Computed values

Within DFT-r2SCAN, Ba<sub>6</sub>MgAl (space group I4/mmm, #139) is found to have a formation energy of -0.06 eV/atom.
Within r2SCAN+U+rVV10, PbCoBr<sub>4</sub> (space group Cmcm, #63) is found to have a formation energy of -0.79 eV/atom.
(N2H6)2(N2H5)2(P6O18) (space group P-1) was studied in r2SCAN+rVV10, where its formation energy equals -1.20 eV/atom.
CaMg<sub>4</sub>Cu<sub>2</sub> (space group P4<sub>2</sub>/mnm, #136) was studied in DFT-r2SCAN, where its formation energy equals -0.06 eV/atom.
Within DFT-r2SCAN, Pb<sub>2</sub>Cd<sub>3</sub>(SeO<sub>3</sub>)<sub>4</sub>I<sub>2</sub> (space group P2/c, #13) is found to have a formation energy of -1.08 eV/atom.
Sr<sub>3</sub>IrAg (space group C2/m, #12) was studied in DFT-r2SCAN, where its formation energy equals -0.22 eV/atom.
Within r2SCAN+rVV10, Tl<sub>3</sub>In<sub>3</sub>GeBr<sub>8</sub> (space group R-3m, #166) is found to have a formation energy of -0.72 eV/atom.
Within DFT-r2SCAN, LiPr<sub>4</sub>CuO<sub>8</sub> (space group Cmmm, #65) is found to have a formation energy of -2.94 eV/atom.
Within r2SCAN+U, Tl<sub>2</sub>Ba<sub>3</sub>SrCu<sub>2</sub>HgO<sub>10</sub> (space group I4mm, #107) is found to have a formation energy of -1.77 eV/atom.
Within r2SCAN+rVV10, SrSnTeSe (space group Pmm2, #25) is found to have a formation energy of -1.22 eV/atom.
YSc<sub>3</sub>Mg<sub>4</sub> (space group P4/mmm, #123) was studied in DFT-r2SCAN, where its formation energy equals -0.05 eV/atom.
Sc<sub>4</sub>RhGa<sub>3</sub> (space group Pmm2, #25) was studied in DFT-r2SCAN, where its formation energy equals -0.73 eV/atom.
Na4YNp3Se8 (space group R-3m) was studied in r2SCAN+rVV10, where its formation energy equals -1.80 eV/atom.
NaPuH<sub>2</sub>Br<sub>8</sub> (space group P-1, #2) was studied in r2SCAN+rVV10, where its formation energy equals -1.00 eV/atom.
CsErNb6Br18 (space group P-31c) was studied in r2SCAN+rVV10, where its formation energy equals -1.34 eV/atom.
Within DFT-r2SCAN, CaMg2Au4Zn (space group R-3m) is found to have a formation energy of -0.55 eV/atom.
Ba<sub>2</sub>Pd<sub>6</sub>GaP (space group R-3m, #166) was studied in DFT-r2SCAN, where its formation energy equals -0.77 eV/atom.
V<sub>6</sub>W<sub>5</sub>Mo (space group Immm, #71) was studied in DFT-r2SCAN, where its formation energy equals -0.09 eV/atom.
Within DFT-r2SCAN, Cm(OH)<sub>2</sub>F (space group P2<sub>1</sub>/m, #11) is found to have a formation energy of -2.51 eV/atom.
NiGaAl (space group Pnma, #62) was studied in DFT-r2SCAN, where its formation energy equals -0.42 eV/atom.
Within DFT-r2SCAN, La<sub>3</sub>Mg<sub>2</sub>Cu<sub>4</sub> (space group C2/m, #12) is found to have a formation energy of -0.12 eV/atom.
EuCu(SeO<sub>3</sub>)<sub>2</sub> (space group C2/c, #15) was studied in DFT-r2SCAN, where its formation energy equals -1.46 eV/atom.
Tl<sub>2</sub>U<sub>2</sub>TiS<sub>6</sub> (space group C2/m, #12) was studied in r2SCAN+rVV10, where its formation energy equals -1.38 eV/atom.
Within DFT-r2SCAN, BaCa<sub>2</sub>Ag<sub>2</sub> (space group P2<sub>1</sub>/m, #11) is found to have a formation energy of -0.20 eV/atom.
Within r2SCAN+rVV10, SrIF (space group P4/nmm) is found to have a formation energy of -3.17 eV/atom.
Within DFT-r2SCAN, Y<sub>4</sub>ScSe<sub>5</sub> (space group I4/m, #87) is found to have a formation energy of -1.96 eV/atom.
Within DFT-r2SCAN, NaPdUSe<sub>3</sub> (space group Cmcm, #63) is found to have a formation energy of -1.22 eV/atom.
Within DFT-r2SCAN, RhPt<sub>2</sub>Al<sub>2</sub> (space group Cmmm, #65) is found to have a formation energy of -0.97 eV/atom.
Within DFT-r2SCAN, USnO (space group P4/nmm, #129) is found to have a formation energy of -1.97 eV/atom.
Mn<sub>3</sub>O<sub>2</sub>F<sub>6</sub> (space group P-1, #2) was studied in r2SCAN+U, where its formation energy equals -2.45 eV/atom.
Within DFT-r2SCAN, Fr<sub>2</sub>AgGa<sub>3</sub>F<sub>12</sub> (space group R-3m, #166) is found to have a formation energy of -2.80 eV/atom.
Within DFT-r2SCAN, Li5ReO5 (space group C2/m) is found to have a formation energy of -2.02 eV/atom.